[DFT-r2SCAN] tetragonal YTi5Al4 (No. 123), cell parameters taken from YSc5Al4: mean density of states in a window of roughly ±0.2 eV centred on E_F = 0.942 states/eV per atom, spin polarisation of the electronic states near the Fermi level = 39.62 %, maximum spin magnetic moment on a single atom = 1.285 μB
[DFT-HSE06] cubic Ru2AlSi (No. 225): mean density of states in a window of roughly ±0.2 eV centred on E_F = 0.217 states/eV per atom, mean carrier speed at the Fermi energy = 10.47 10⁵ m/s
[AM05] trigonal CV2 (No. 164), under uniaxial strain of +3% in the [0001] direction: mean density of states in a window of roughly ±0.2 eV centred on E_F = 0.525 states/eV per atom, strain energy per atom = 12.03 meV per atom, uniaxial stress (tension positive) = 12.14 GPa
[mBEEF] trigonal Ta5W4 (No. 164): mean density of states in a window of roughly ±0.2 eV centred on E_F = 0.735 states/eV per atom
[DFT (LDA)] tetragonal YPt5Al2 (No. 139): mean density of states in a window of roughly ±0.2 eV centred on E_F = 0.216 states/eV per atom
[DFT-r2SCAN] tetragonal Nb5In (No. 123): mean density of states in a window of roughly ±0.2 eV centred on E_F = 0.766 states/eV per atom
[DFT-r2SCAN] Ba4SnP (P4/mmm), on the lattice of Sr4SnP: mean density of states in a window of roughly ±0.2 eV centred on E_F = 0.634 states/eV per atom, ħω_p (directional average) = 2.140 eV, free-carrier plasma energy in the ab plane = 2.087 eV, ħω_p,c = 2.244 eV, direction-averaged ρλ = 34.72 10⁻¹⁶ Ω m², ρλ figure of merit for basal-plane transport = 35.61 10⁻¹⁶ Ω m²
[DFT-PBEsol] SnGe (P63mc), +0.5% uniaxial strain along [0001]: mean density of states in a window of roughly ±0.2 eV centred on E_F = 0.042 states/eV per atom, strain energy per atom = 0.226 meV per atom, uniaxial stress (tension positive) = 0.526 GPa
[DFT-r2SCAN] SrLaAg2As2 (P-3m1), on the lattice of SrLaAg2Sb2: mean density of states in a window of roughly ±0.2 eV centred on E_F = 0.431 states/eV per atom
[r2SCAN+SOC] hexagonal CrGa2 (No. 191): mean density of states in a window of roughly ±0.2 eV centred on E_F = 0.453 states/eV per atom, maximum spin magnetic moment on a single atom = 3.513 μB, magnitude of the largest atomic orbital magnetic moment = 0.011 μB
[r2SCAN+D3(BJ)-ATM] rhombohedral V2Ta3 (No. 166): mean density of states in a window of roughly ±0.2 eV centred on E_F = 1.446 states/eV per atom
[DFT-HSE06] hexagonal HfCuGa (No. 187): mean density of states in a window of roughly ±0.2 eV centred on E_F = 0.195 states/eV per atom, Hill-averaged shear modulus G_H = 89.15 GPa, Young's modulus E in the Hill approximation = 218.1 GPa, elastic stiffness c11 = 249.2 GPa, elastic stiffness c12 = 83.38 GPa, elastic stiffness c13 = 77.33 GPa
[DFT-HSE06] tetragonal Y2Sc2Si2N (No. 139): mean density of states in a window of roughly ±0.2 eV centred on E_F = 0.578 states/eV per atom
[DFT-PBEsol] tetragonal Ti2NbMg (No. 123): mean density of states in a window of roughly ±0.2 eV centred on E_F = 1.275 states/eV per atom, mean carrier speed at the Fermi energy = 2.595 10⁵ m/s, Hill-averaged shear modulus G_H = 32.28 GPa, Young's modulus E in the Hill approximation = 85.86 GPa, elastic stiffness c11 = 130.0 GPa, elastic stiffness c12 = 101.8 GPa
[TASK] trigonal TaWS3Te (No. 156), under uniaxial strain of +3% in the [1-100] direction: mean density of states in a window of roughly ±0.2 eV centred on E_F = 0.403 states/eV per atom
[DFT (LDA)] orthorhombic Hf6TeSe3 (No. 38), (001) plane strained biaxially by +1.5%: mean density of states in a window of roughly ±0.2 eV centred on E_F = 0.390 states/eV per atom
[DFT (LDA)] cubic Sr2Ir (No. 225): mean density of states in a window of roughly ±0.2 eV centred on E_F = 0.855 states/eV per atom, mean carrier speed at the Fermi energy = 3.700 10⁵ m/s, Hill-averaged shear modulus G_H = 18.99 GPa, Young's modulus E in the Hill approximation = 50.30 GPa, elastic stiffness c11 = 100.3 GPa, elastic stiffness c12 = 21.50 GPa
[DFT-r2SCAN] tetragonal Sr2CaAlN3 (No. 123): mean density of states in a window of roughly ±0.2 eV centred on E_F = 0.142 states/eV per atom
[SOGGA] orthorhombic Zr2VB4 (No. 71): mean density of states in a window of roughly ±0.2 eV centred on E_F = 0.414 states/eV per atom
[r2SCAN+D3(BJ)-ATM+SOC] orthorhombic BaSrZnGe (No. 38): mean density of states in a window of roughly ±0.2 eV centred on E_F = 0.569 states/eV per atom, mean carrier speed at the Fermi energy = 2.126 10⁵ m/s
[WC] Ru2W3CN4 (P3m1), on the lattice of Ti2W3CN4: mean density of states in a window of roughly ±0.2 eV centred on E_F = 0.483 states/eV per atom
[DFT-HSE06] tetragonal ScZrIn6 (No. 123): mean density of states in a window of roughly ±0.2 eV centred on E_F = 0.314 states/eV per atom
[HSE12] trigonal HfZrSe2Te2 (No. 164): mean density of states in a window of roughly ±0.2 eV centred on E_F = 0.137 states/eV per atom
[DFT-HSE06] orthorhombic Cu2GeTe3 (No. 44): mean density of states in a window of roughly ±0.2 eV centred on E_F = 0.064 states/eV per atom